According to BEEF-vdW, Ti2Sn (001) (Cmcm, no. 63) (4.4 Å thick layer) has a theoretical energy gap of 0.00 eV. According to PBEsol+D3(BJ), CaMgCu4Si2Se6Te2 (Cm, no. 8) has a theoretical energy gap of 0.72 eV. At the PBEsol level, Mo3Co (Pm-3n, no. 223) shows a theoretical energy gap of 0.00 eV. According to HISS+SOC, CsKSiH6 (110) (F-43m, no. 216) (5.7 Å thick layer) has a theoretical energy gap of 3.63 eV. At the r2SCAN+D3(BJ)-ATM level, YZr5In6 (001) (Immm, no. 71) (13.4 Å thick layer) shows a theoretical energy gap of 0.00 eV. According to HISS, Hf4AlC2Se (11-20) (P-6m2, no. 187) (5.0 Å thick layer) has a theoretical energy gap of 0.00 eV. At the GW (G0W0@PBE) level, KTlLiRhF6 (F-43m, no. 216) shows a theoretical energy gap of 4.89 eV. At the HSE06 level, the (100) surface of Cs2AuBr7 (I4/mmm) (15.9 Å film) shows a theoretical energy gap of 2.15 eV. At the HSE06 level, the (100) surface of Mo2Sb3 (C2/m) (17.8 Å film) shows a theoretical energy gap of 0.00 eV. In experiments on ZrNi2Sn (Fm-3m), the band gap is 0 eV (Heusler, a metal, no gap). According to HSE06, ZrNi2Sn (Fm-3m) has a theoretical energy gap of 0.00 eV. At the HSE06 level, the (100) surface of Mg2Cd3S3Se2 (Imm2) (8.3 Å film) shows a theoretical energy gap of 2.78 eV. According to HSEsol+SOC, the (001) surface of Ti4MoC4 (I4/m) (8.6 Å film) has a theoretical energy gap of 0.00 eV. According to HSE12+SOC, Pt3ZnPbSb (Amm2) has a theoretical energy gap of 0.00 eV. At the mBEEF level, In4Al4N2AsP5 (Imm2, no. 44) shows a theoretical energy gap of 0.00 eV. At the HISS level, MgRh2Bi4 (10-11) (R-3m, no. 166) (3.9 Å thick layer) shows a theoretical energy gap of 0.00 eV. At the HISS level, Pt8Ga (110) (I4/mmm, no. 139) (11.7 Å thick layer) shows a theoretical energy gap of 0.00 eV.